DFT results

monoclinic GaAl₂N₃ (Cm) was studied in a calculation of effective masses (r2SCAN on HSE06's structure, without spin-orbit coupling), where its distance from the electrons' edge to the other spin's equals 0.00 eV, its electrons' distance to the next band at their edge equals 1.90 eV, its holes' least distance to the next band, among the states near their edge equals 0.00 eV, its hole mass in the lightest direction equals 1.49 mₑ, its hole mass in the heaviest direction equals 3.04 mₑ and its distance from the holes' edge to the other spin's equals 0.00 eV.
monoclinic Bi₂Ge₂O₇ (C2/m) was studied in a calculation of effective masses (r2SCAN on HSE06's structure, without spin-orbit coupling), where its distance from the electrons' edge to the other spin's equals 0.00 eV, its electrons' distance to the next band at their edge equals 2.02 eV, its holes' least distance to the next band, among the states near their edge equals 1.13 eV, its hole mass in the lightest direction equals 0.93 mₑ, its hole mass in the heaviest direction equals 5.05 mₑ and its distance from the holes' edge to the other spin's equals 0.00 eV.
Cs2SiH6 (Fm-3m) was studied in a calculation of effective masses (r2SCAN on HSE06's structure, without spin-orbit coupling), where its distance from the electrons' edge to the other spin's equals 0.00 eV, its electrons' distance to the next band at their edge equals 3.70 eV, its holes' least distance to the next band, among the states near their edge equals 0.34 eV, its hole mass in the lightest direction equals 2.86 mₑ, its hole mass in the heaviest direction equals 2.86 mₑ and its distance from the holes' edge to the other spin's equals 0.00 eV.
Within a calculation of effective masses (r2SCAN on HSE06's structure, without spin-orbit coupling), scheelite zirconium germanate is found to have a distance from the electrons' edge to the other spin's of 0.00 eV, an electrons' distance to the next band at their edge of 0.52 eV, a holes' least distance to the next band, among the states near their edge of 0.00 eV, a hole mass in the lightest direction of 2.35 mₑ, a hole mass in the heaviest direction of 24.54 mₑ and a distance from the holes' edge to the other spin's of 0.00 eV.
tetragonal germanium diselenide (GeSe₂) (I-42d) was studied in a calculation of effective masses (r2SCAN on HSE06's structure, without spin-orbit coupling), where its distance from the electrons' edge to the other spin's equals 0.00 eV, its electrons' distance to the next band at their edge equals 0.11 eV, its holes' least distance to the next band, among the states near their edge equals 0.29 eV, its hole mass in the lightest direction equals 0.61 mₑ, its hole mass in the heaviest direction equals 1.11 mₑ and its distance from the holes' edge to the other spin's equals 0.00 eV.
orthorhombic Hf₂ZrN₄ (Cmcm) was studied in a calculation of effective masses (r2SCAN on HSE06's structure, without spin-orbit coupling), where its distance from the electrons' edge to the other spin's equals 0.00 eV, its electrons' distance to the next band at their edge equals 1.07 eV, its holes' least distance to the next band, among the states near their edge equals 0.25 eV, its hole mass in the lightest direction equals 0.38 mₑ, its hole mass in the heaviest direction equals 4.09 mₑ and its distance from the holes' edge to the other spin's equals 0.00 eV.
Within a calculation of effective masses (r2SCAN on HSE06's structure, without spin-orbit coupling), tetragonal ordered In₀.₅Al₀.₅Sb (P-4m2) is found to have a distance from the electrons' edge to the other spin's of 0.00 eV, an electrons' distance to the next band at their edge of 0.63 eV, a holes' least distance to the next band, among the states near their edge of 0.00 eV, a hole mass in the lightest direction of 0.29 mₑ, a hole mass in the heaviest direction of 0.38 mₑ and a distance from the holes' edge to the other spin's of 0.00 eV.